{"formula": "GaAlNSb", "sg": "P3m1", "xc": "DFT (PBEsol)", "remark": "doubtful", "⟨vF⟩ [10⁵ m/s]": 5.437}
{"formula": "CoNiSnSi", "sg": "P4mm", "case": "-1% biaxial strain in the (001) plane", "xc": "AM05", "⟨vF⟩ [10⁵ m/s]": 3.388, "energy relative to the unstrained structure [meV per atom]": 1.174, "average of the two in-plane principal stresses (tension taken as positive) [GPa]": -1.111}
{"formula": "ZrN", "sg": "P63/mmc", "xc": "DFT-LDA", "remark": "doubtful", "⟨vF⟩ [10⁵ m/s]": 4.755}
{"formula": "AgInSn", "sg": "Cm", "case": "+2% biaxial strain in the (010) plane", "xc": "RPBE", "remark": "doubtful", "⟨vF⟩ [10⁵ m/s]": 9.854}